crystal & symmetry & system & method & remark & result \\
\hline
a single Na adatom on Cu(100) & - & - & RPBE & the same calculation in r2SCAN+rVV10 missed its lab check on metal adatoms & adsorption energy from the free atom (negative if bound) -1.616 eV \\
Ge1 Pd1 Zr1 & Pnma & r2SCAN structure, axes b < a < c & r2SCAN & its Fermi surface is small, so slight doping could change this greatly & mean Fermi velocity 3.30 ×10⁵ m/s \\
cubic zinc-blende Ga$_{0.75}$Sc$_{0.25}$N with 4.17% of the cations substituted by Lu & - & stress-free, one quasi-random Ga34Sc12Lu2N48 cell & r2SCAN+rVV10 & not checked against measurements & energy relative to the wurtzite phase 62.0 meV per formula unit \\
gas-phase dissociative electron attachment e⁻ + MnMe(CO)3 → Mn(CO)3 + CH3⁻ & - & - & r2SCAN-D4//ωB97X-D3(BJ) & not checked against measurements; the double hybrid and the other functionals disagree; a ground state's spin is unsure & thermochemical threshold energy at 0 K 2.27 eV \\
diamond cubic Si & Fd-3m & Al on Si's site next to interstitial Cr, charge +1, spin 2, about Cs symmetry, nucleus: Si with 3 Si at 2.34 to 2.39 Å, 1 Al at 2.47 Å and 1 Cr at 2.75 Å, 2.75 Å from the atom with the most spin & PBEsol on HSE06 geometries & the isotropic part lacks core polarization & isotropic ²⁹Si hyperfine coupling a -1.03 MHz; axial ²⁹Si hyperfine coupling b (A∥ = a + 2b) -2.51 MHz \\
H-terminated 4H-SiC(0001) (one H per surface Si) & - & O atom (in H3O4Ru; bonded to H and Ru, and to Si of the surface; O-Ru 2.25 Å, O-surface Si 1.70 Å) of reacted RuO4 (split into ORu (on C and Si) and 3 × OH (with H from the slab, on Si)), coverage 1.02 per nm² & r2SCAN ΔSCF on r2SCAN+rVV10 geometries & not checked against measurements; other products may be lower & core-level O 1s binding-energy shift (relative to O bonded to Ru in gaseous RuO4) -1.28 eV; initial-state part of the O 1s shift (relative to O bonded to Ru in gaseous RuO4) -0.94 eV; final-state (screening) part of the O 1s shift (relative to O bonded to Ru in gaseous RuO4) -0.34 eV \\
B2 NiAl & Pm-3m & Ti on Al's site & PBEsol & not checked against measurements & isotropic principal value of the elastic dipole (positive if it expands the crystal) 3.2 eV \\
the reaction TiHN* → TiN* + H* on N/Ti-terminated TiN(100) & - & - & harmonic transition-state theory on optB88-vdW//rev-vdW-DF2 & the same calculation in rev-vdW-DF2 missed its lab check on barriers & log10 of the forward rate constant in s⁻¹ (200 °C) -0.8; log10 of the forward rate constant in s⁻¹ (300 °C) 1.7; log10 of the forward rate constant in s⁻¹ (400 °C) 3.4; log10 of the backward rate constant in s⁻¹ (300 °C, per site at unit coverages) 9.8 \\
amorphous InGaZnO_x (In/Ga/Zn molar ratio 4/2/3) & - & O atom (bonded to 2 In and 2 Zn; 3.50 Å from the defect) at interstitial H (charge -1; as H on metal; nearest metals Zn at 1.7 Å, Zn at 1.8 Å, In at 2.4 Å, In at 3.2 Å and Ga at 3.2 Å) & LAK on r2SCAN geometries & such values missed their lab check; a learned potential made the glass; usually not the lowest form at this charge; includes a lasting rearrangement of the glass & quadrupole coupling C_Q of ¹⁷O -1.38 MHz \\
HexSH adsorbed on α-cristobalite SiO2(101) with 2.4 OSiMe3 and 2.4 OH per nm² & - & coverage 0.61 per nm², intact & HSE06-D3//r2SCAN+rVV10 & not checked against measurements; one of several forms of this termination & adsorption energy (negative if bound) -0.68 eV \\
Al(C5H7O2)(CH$_{3}$) adsorbed on Ru(10$\bar{1}$5) & - & acac: acetylacetonate & rev-vdW-DF2 & some starts fell apart, so it may be short-lived & shortest bond from adsorbate Al to surface Ru 2.54 Å; shortest bond from adsorbate C to surface Ru 2.23 Å; shortest bond from adsorbate O to surface Ru 2.15 Å; Al-C bond length within the adsorbate 2.02 Å; longest C-C bond length within the adsorbate 1.51 Å; Al-O bond length within the adsorbate 1.85 Å \\
tetragonal (P42/nmc) phase of Hf$_{0.5}$Zr$_{0.5}$O$_{2}$ with cation-site Sc on 6.25% of cation sites and anion-site F on 3.12% of anion sites & - & stress-free, one quasi-random Hf15Zr15Sc2O62F2 cell & r2SCAN+rVV10 & - & effective coordination number of O 3.3; mean bond length of O 2.140 Å; effective coordination number of F 2.4; mean bond length of F 2.162 Å \\
non-crystalline SiO$_{2}$ with 1 mol of OH per 6 mol of Si (simulation cell Si$_{36}$O$_{75}$H$_{6}$) & - & one Kr atom, at one cell's bottleneck, in a ring of 9 Si and 9 O atoms, centred 2.09 Å from the nearest atom of the undisturbed glass, closest contact Kr to O 2.74 Å & r2SCAN+rVV10 & not checked against measurements; the glass is a bond-switching model & barrier to permeation (highest point of the easiest path through the glass, relative to the free gas) 1.81 eV; barrier to diffusion (highest point of the easiest path through the glass, relative to the lowest site) 2.05 eV; zero-point correction to the barrier to permeation 0.02 eV \\
Al occupying Sc sites at the coincidence-lattice interface of Al$_{3}$Sc(111) against N-terminated TiN(111) & - & one antisite atom per 0.87 nm², matched at 1:4 surface cells, rotated by 0°, TiN strained by -3.4% and -3.4% & RPBE & the same calculation in r2SCAN missed its lab check; an idealized interface, with no sites tried inside the TiN; the conductor would break within itself first & Rice-Wang change in the work of separation per antisite atom (negative if embrittling) (antisite atom on the Al3Sc fracture surface) 0.36 eV \\
gas-phase reaction MoOF4 + Si(OSiH3)3 → MoOF3 + SiF(OSiH3)3 & - & second reactant: a molecular model of an E′ centre, which is a threefold Si with an unpaired electron; surface modeled: silica & CCSD(T)//ωB97X-D3(BJ) & not checked against measurements & reaction enthalpy at 298 K -262.6 kJ/mol \\
OH-covered Cu$_{2}$O(100) (5.6 bridging OH per nm²), a model for native Cu oxide & - & reaction C4H10O3P* + H2 → BuPO3H2 + H* at a full inhibitor layer of butylphosphonic acid (bound by BuPO3H2 + OH* → PC4H10O3* + H2O; 5.6 per nm²), 1.43 nm² cell & r2SCAN+rVV10 & - & zero-point correction to the transition-state energy (relative to the separated reactants) 0.05 eV \\
organosilicate glass (SiCOH) with two methyl groups to three Si (modelled as Si27C18O45H54) & - & reaction Si-CH3 + HCl → Si-Cl + CH4 of one molecule with one Si-CH3 bond, at one 1.85 Å bond picked for a low product, with the attacked Si bonded to 3 O and 1 C, and the leaving C to 3 H and 1 Si at angles of 111°, 111° and 111° to the bond & r2SCAN+rVV10 & the glass is a bond-switching model & zero-point correction to the energy of the molecule beside the bond before it reacts (relative to the free gas and the empty glass) 0.06 eV; zero-point correction to the transition-state energy (relative to the free gas and the empty glass) 0.06 eV; zero-point correction to the reaction energy (from the free gas and the empty glass, with the by-product removed to the gas) 0.08 eV \\
AlH$_{2}$Br/Mo(110) & - & - & rev-vdW-DF2 & some starts fell apart, so it may be short-lived & shortest bond from adsorbate Al to surface Mo 2.64 Å; shortest bond from adsorbate H to surface Mo 1.83 Å; Al-Br bond length within the adsorbate 2.27 Å; longest Al-H bond length within the adsorbate 1.84 Å \\
(0001) surface of β-Si$_{3}$N$_{4}$ bearing 6.0 NH$_{2}$ and 6.0 NH per square nanometer & - & band of the rock of NH2 bonded to Mo (one mode per cell) at the reacting site after the step N-MoCl4* + NH3 → N-MoCl3(NH2)* + HCl (earlier: MoCl5 binds at N-H and loses Cl as HCl; one surface proton had also moved), 1.5 nm² cell & r2SCAN+rVV10 & not checked against measurements; the product may have lower forms & infrared intensity (per cell, field normal to the surface) 0.0 km/mol \\
the (110) surface of rock salt (Fm-3m) AlN & - & bare, lowest termination found & r2SCAN+rVV10 & not checked against measurements & surface energy 3.82 J/m² \\
gallium-doped tetragonal Hf$_{0.5}$Zr$_{0.5}$O$_{2}$ (space group P42/nmc) with Ga on 6.25% of its cation sites and compensating vacancies on 1.56% of its O sites & - & clamped to the polar phase's (111) plane at +2% biaxial strain, in its own lowest orientation, one quasi-random Hf15Zr15Ga2O63 cell & r2SCAN+rVV10 & this method missed its lab check; the tetragonal cell is distorted, and is tetragonal only on average & energy relative to the polar Pca21 film 3.9 meV per formula unit \\
lead-doped HfO$_{2}$ in the polar Pca2_1 phase, Pb on 3.12% of cation sites with compensating V_O on 1.56% of O sites & - & stress-free, one quasi-random Hf31PbO63 cell, uniform polarization reversal with oxygen crossing the cation planes, through Pbcm & r2SCAN+rVV10 & this method missed its lab check; real films switch at far lower fields & intrinsic coercive field from the path's steepest slope (forward) 16.8 MV/cm; intrinsic coercive field from the path's steepest slope (backward) 16.8 MV/cm \\
In1 La2 Si2 & Pbam & r2SCAN structure, axes c < a < b & HSE06 & - & ballistic conductance per area (across the (001) plane) 0.334 ×10¹⁵ S/m²; ballistic conductance per area (across the (100) plane) 0.154 ×10¹⁵ S/m²; ballistic conductance per area (across the (010) plane) 0.181 ×10¹⁵ S/m²; ballistic conductance per area (across the (110) plane) 0.161 ×10¹⁵ S/m²; ballistic conductance per area (across the (101) plane) 0.296 ×10¹⁵ S/m²; ballistic conductance per area (across the (011) plane) 0.323 ×10¹⁵ S/m² \\
aqueous Si(OH)$_{3}$-CH$_{2}$SiH$_{3}$ + HF reaction (Si-C cleavage, SiC or SiCO cluster model) & - & 1 further explicit water, etchant at 1 mol/L, an alternative to the lowest path found, direct path with no adduct & PBE0-D3(BJ)/SMD//B3LYP-D4 & this method missed its lab check & Gibbs energy barrier at 25 °C (largest rise from the reactants or any minimum reached first) 177.3 kJ/mol \\